DFT results

## cubic BAs (space group F4̄3m), N at an interstitial site (Nᵢ)
r2SCAN with HSE06 band edges results
remark: a lower state may be missing
highest stable charge state: 1 e
lowest stable charge state q: -1 e